When a (100)-oriented surface of RuCuAl4 in No. 97 (11.9-Å-thick slab) is calculated with r2SCAN, the density of states within about 0.2 eV of the Fermi energy is 0.433 states/eV per atom.

We ran r2SCAN+rVV10 on neutral S on the Se site in Cd2SSe in No. 115 (32-atom simulation cell, with respect to the elemental phases) and found that its E_form is -0.23 eV.

We ran PET-OMAD-S+D3(BJ) (machine-learned potential) on Ba3NAs in No. 221 and found that its cell volume per atom is 29.4 Å3/atom.

We ran revTPSS on a sheet of HfSe2 and found that its conduction band minimum below the vacuum level is 5.00 eV.

We ran PBE on F replacing N (site 3 of 3) in Zr6CN3 in No. 146 (1/9 substitution) and found that its lattice parameter along the a axis is 5.698 Å, its lattice constant c is 15.88 Å, its average nearest-neighbor distance at the 6-coordinate dopant site is 2.413 Å and its relative variation of the volume per atom is 0.912 %.

We ran LAK on C replacing As (site 1 of 2) in In4NAs2Sb in No. 25 (25% C substitution) and found that its density of states within about 0.4 eV of the Fermi energy is 0.164 states/eV per atom.

We ran PET-OMat-S (machine-learned potential) on the (100) surface of Ti3MoN2 in Imm2 (6.2 Å film) and found that its γ_surf is 1.79 J m-2.

When the (110) surface of zinc-blende InSb in F-43m (9.2 Å film) is calculated with HSE06, the conduction band minimum below the vacuum level is 3.58 eV. Experimentally, it has an electron affinity of 4.59 eV (single crystal, (110) face, photoelectric threshold minus gap).